ScNi3Ge2 [P6/mmm] by r2SCAN meta-GGA → mean interband ε″ (800–2500 nm) 27
B2 scandium monoantimonide by r2SCAN meta-GGA (remark: elastically unstable) → stiffness coefficient c11 62.3 GPa, stiffness coefficient c12 78.6 GPa, stiffness coefficient c44 -58.4 GPa
SiTe3 [Pnma] by r2SCAN+rVV10 → plasma frequency 0.51 eV, Fermi velocity v_F (rms) 2.19 ×10⁵ m/s, ρλ 457 ×10⁻¹⁶ Ω m², lowest plasma frequency ω_p 0.38 eV, maximum plasma frequency 0.59 eV, figure of merit ρλ along the optimal transport axis 379 ×10⁻¹⁶ Ω m²
SmPd3S4 [Pm-3n] by r2SCAN meta-GGA → V_zz(Sm) 0.00 ×10²¹ V/m², V_zz(S) -11.3 ×10²¹ V/m², EFG asymmetry parameter η at the S site 0.00, unsigned quadrupole coupling constant (QCC) of S 19.0 MHz, highest pure quadrupole resonance frequency of sulfur 9.51 MHz
CaMgSb2 [Pnma] by r2SCAN+rVV10 → imaginary part of the interband dielectric function at 0.5 eV 20, imaginary part of the interband dielectric function at 0.75 eV 21, imaginary part of the interband dielectric function at 1 eV 17, imaginary part of the interband dielectric function at 1.25 eV 16, imaginary part of the interband dielectric function at 1.5 eV 19, imaginary part of the interband dielectric function at 2 eV 8.3
Ba2SrZn9 [R-3m] by r2SCAN meta-GGA → imaginary part of the interband dielectric function at 3 eV 12, imaginary part of the interband dielectric function at 5 eV 3.6
Ca2NiAu [Amm2] by r2SCAN meta-GGA → colour parameter L* 79, CIELAB a* 0.00, CIELAB b* 1, chroma (C*_ab) 1
RbTlNbBr6 [C2/c] by r2SCAN+rVV10 → T_Curie 18 K, T_ord (mean field) 24 K, T_CW 24 K, energy width of the spin-wave spectrum 18 meV, spin-wave stiffness coefficient 107 meV Å², exchange stiffness 0.13 pJ/m